Calculated properties

According to r²SCAN+rVV10, the etch step *YF + HCl(g) → *YF-Cl + H (on 1 O), where Cl is shared with Y and Y (HCl splitting its H-Cl bond) on fluorinated (111) surface of bixbyite Y2O3 bearing 3.1 bridging fluorine atoms per square nanometer (at a site with one Y that starts bonded to O at 2.21, O at 2.27, O at 2.30, O at 2.32, O at 2.34 and F at 2.40 Å, 1.94 nm² cell) (remark: charges from the smooth valence density) has a total QTAIM charge of the gas-derived atoms with the reaction products adsorbed of -0.16 e.